Crystal, Symmetry, Functional, Result
La8RuPd2C, P2/m, r²SCAN, electric field gradient (EFG) Vzz at ruthenium nuclei 3.58 ×10²¹ V/m²; asymmetry parameter η of the Ru EFG tensor 0.03; size of the Ru NMR quadrupolar coupling CQ 39.8 MHz; position of the highest-frequency peak in the ruthenium NQR spectrum 11.9 MHz; electric field gradient (EFG) Vzz at palladium nuclei -8.80 ×10²¹ V/m²; asymmetry parameter η of the Pd EFG tensor 0.52
Ca8InGa2, "C2/m, No. 12", r²SCAN, volume scaling exponent of the magnetic moment 1.61; bulk modulus under hydrostatic loading 26.8 GPa